Simulation summary

DFT-r2SCAN predicts that La4Cu2In5 (P2/m) has a minimum Cu–Cu interatomic distance of 2.64 Å, a dNN(Cu–In) of 2.98 Å, a minimum In–In interatomic distance of 3.03 Å and a dNN(La–Cu) of 3.07 Å. r2SCAN+rVV10 predicts that Hg3Tl4O2 (C2/m) has a dNN(Tl–O) of 2.25 Å and a dNN(Hg–Tl) of 3.22 Å. r2SCAN+U gives Ta2VO6 (C2/m) a dNN(Ta–O) of 1.82 Å and a dNN(V–O) of 2.11 Å. DFT-r2SCAN gives HfPt6Sn (P4/mmm) a dNN(Hf–Pt) of 2.81 Å, a minimum Pt–Pt interatomic distance of 2.81 Å and a dNN(Pt–Sn) of 2.84 Å. DFT-r2SCAN gives La2YZn2Ga2 (R-3m) a dNN(Zn–Ga) of 2.53 Å, a minimum La–La interatomic distance of 3.12 Å and a dNN(Y–Zn) of 3.14 Å. r2SCAN+rVV10 predicts that Ra2BiAt (R-3m) has a dNN(Ra–Bi) of 3.57 Å and a dNN(Ra–At) of 3.90 Å. r2SCAN+rVV10 gives C11H13N2O5PZn (P2_1) a dNN(N–H) of 1.01 Å, a dNN(H–C) of 1.08 Å, a dNN(C–O) of 1.24 Å, a dNN(N–C) of 1.37 Å, a minimum C–C interatomic distance of 1.38 Å and a dNN(H–P) of 1.40 Å. DFT-r2SCAN gives Sc4Sb2AsS (P2/m) a dNN(Sc–S) of 2.72 Å, a dNN(Sc–As) of 2.73 Å and a dNN(Sc–Sb) of 2.89 Å. DFT-r2SCAN gives Rb5Co2O4 (P-1) a dNN(Co–O) of 1.75 Å and a dNN(Rb–O) of 2.82 Å. DFT-r2SCAN predicts that Mn4Pd5Cu (Pmmm) has a dNN(Mn–Pd) of 2.66 Å and a dNN(Pd–Cu) of 2.67 Å. DFT-r2SCAN gives BaZr2As2O (P4/mmm) a dNN(Zr–O) of 2.15 Å, a dNN(Zr–As) of 2.85 Å and a dNN(Ba–As) of 3.57 Å. DFT-r2SCAN predicts that BaInTeO6 (P312) has a dNN(Te–O) of 1.93 Å, a dNN(In–O) of 2.15 Å and a dNN(Ba–O) of 2.71 Å. DFT-r2SCAN predicts that Au3In (I4/mmm) has a minimum Au–Au interatomic distance of 2.93 Å and a dNN(Au–In) of 2.93 Å. r2SCAN+U+rVV10 gives FeSeBr7 (Pc) a dNN(Fe–Br) of 2.34 Å and a dNN(Se–Br) of 2.34 Å. r2SCAN+U predicts that Na4Ni3Sb2O10 (C2/m) has a dNN(Sb–O) of 1.97 Å, a dNN(Ni–O) of 2.06 Å and a dNN(Na–O) of 2.30 Å. r2SCAN+U+rVV10 gives RbVBr3 (P-3c1) a dNN(V–Br) of 2.63 Å and a dNN(Rb–Br) of 3.61 Å.